crystal & symmetry & case & method & remark & result \\
\hline
HfMn2 & P63/mmc & - & r2SCAN meta-GGA & - & largest local moment 3.19 μ_B; magnetisation μ0M 0.00 T; absolute DOS spin polarization at EF 0.00 %; energy by which FM order is favored over the best competing order -199 meV per magnetic atom \\
ZrTaO4 & P21/c & - & HSE06 hybrid DFT & - & theoretical band gap Eg 0.76 eV \\
AgGe3Te4 & Pm & - & Boltzmann equation in r2SCAN & - & Wigner coherence term as a fraction of the total lattice thermal conductivity at room temperature (r2SCAN, Boltzmann transport) 27.52 %; mean ratio of phonon line width to phonon frequency at room temperature (DFT-BTE, r2SCAN) 4.95 % \\
Ca4Bi3(100) & I-43d & - & r2SCAN meta-GGA & - & surface energy per unit area 0.54 J m-2 \\
Y2MoO6 & C2/c & - & r2SCAN0 & - & theoretical band gap Eg 4.60 eV \\
Hf2ZrSb & Cmcm & - & r2SCAN meta-GGA & - & magnetization M 0.00 μB per atom \\
Ag2CdGeTe4 & I-4 & - & HSE06 hybrid DFT & - & theoretical band gap Eg 0.82 eV \\
NdHfSbO6 & P312 & - & HSE06 hybrid DFT & 4f moments left out & magnetization M 0.00 μB per atom \\
LiCrVO4 & Imma & - & r2SCAN+U & - & heat of formation -2.44 eV/atom \\
Ag2CdSiTe2Se2 & C2 & - & G0W0 with spin-orbit coupling & - & theoretical band gap Eg 1.24 eV \\
ZrFeCo & Imma & (110) surface & r2SCAN meta-GGA & - & surface energy per unit area 2.39 J m-2 \\
ScVO4 & Cmcm & - & r2SCAN meta-GGA & - & shear modulus μ 50 GPa; Young's modulus 128 GPa \\
LaTlSn2 & P4/mmm & - & r2SCAN+rVV10 & - & heat of formation -0.59 eV/atom \\
Cu2HgSnTe2Se2 & C2 & (11-1) surface & r2SCAN+rVV10 & - & surface energy per unit area 0.48 J m-2 \\
LaTa7O19 (lanthanum heptatantalate) & P-6c2 & - & r2SCANh & without LO-TO splitting & ω_max(Γ) 1008 cm^-1 \\
Ca3Mo2O7 & Cc & - & r2SCAN+U & - & theoretical smallest valence-to-conduction band separation at the same k-point 1.50 eV \\
HgZnTeS & R3m & - & HSE06+D3 & - & heat of formation -0.43 eV/atom \\
ScGe & Cmcm & - & G0W0@r2SCAN & - & excited-electron lifetime at 2 eV from one-shot GW 6.5 fs; inelastic mean free path of electrons at 2 eV from one-shot GW 2.5 nm; inelastic mean free path of electrons at 5 eV from one-shot GW 0.5 nm; hot-hole lifetime at 2 eV (G0W0) 7.8 fs; hole IMFP at 2 eV (G0W0) 3.0 nm \\
Sr3As4 & Fdd2 & temperature: 900, carriers: holes, doping: 19 & r2SCAN meta-GGA & - & second-best-axis μp at 900 K computed with AMSET 2 cm²/(V s); fraction of hole scattering due to polar phonons in the pure crystal at 900 K 95 %; polar optical phonon scattering rate of holes in the pure crystal at 900 K 376.7 per ps; μh (p = 10¹⁹ cm⁻³, 900 K, AMSET) 2 cm²/(V s); AMSET electrical conductivity at 900 K for a hole concentration of 10¹⁹ cm⁻³ 3 S/cm; peak thermoelectric power factor (PF) for holes along the most favorable axis calculated with AMSET at 900 K 7.7 μW/(cm K²) \\
Na2Cu2HfS4 & C2/m & - & r2SCAN+rVV10 & - & heat of formation -1.22 eV/atom \\
CaY2O4 & Cmce & - & HSE06 hybrid DFT & - & valence band complexity factor Nv*K* from HSE06 2.1; HSE06 hole effective mass along the lightest direction 0.85 m₀; largest principal hole effective mass (HSE06) 48.88 m₀; HSE06 minimum direct VB1–VB2 splitting near the VBM 0.28 eV; assured valence-band Fermi surface complexity factor Nv*K* from HSE06 2.0; assured m*_DOS,h (HSE06) 2.60 m₀ \\
Hf2SbO2 & I4/mmm & - & r2SCAN meta-GGA & - & K0 167 GPa \\
Ni5GeAs & P4/mmm & - & r2SCAN meta-GGA & - & heat of formation -0.24 eV/atom \\
kesterite Ag2ZnGeS4 & I-4 & - & G0W0@r2SCAN, with spin-orbit coupling where it matters, averaged at 300 K, over all directions & - & direction-averaged hole mass from G0W0 0.93 m₀ \\